Ge4 Mo1 Si4 Ti2 W1 [C222] / DFT (LDA) (remark: doubtful: it includes the strain energy of another functional's geometry) / mixing energy relative to TiWGe₂Si₂ and TiMoGe₂Si₂ in the F222 structure -0.356 meV atom⁻¹